First-principles data

1. Rb2KAs (P63/mmc), +1% biaxial strain in the (0001) plane, other dimensions held: HSE theoretical smallest direct gap 0.558 eV, energy relative to the unstrained cell 0.724 meV/atom, mean in-plane stress, positive in tension 0.323 GPa